monoclinic HfO2 (P21/c), As on O's site, on the O site with 4 Hf neighbours at a mean 2.20 Å, net spin 1 μB at charge +4 and 0 μB at charge +3
functional: HISS
remark: it has rearranged away from the named sites; one charge is never the lowest (negative U); an unsure charge correction; the host also self-traps holes; such barriers missed their lab check, and real ones can be far lower
classical capture barrier from the configuration-coordinate curves (hole capture at charge +3): 0.28 eV
Marcus capture barrier (hole capture at charge +3): 0.24 eV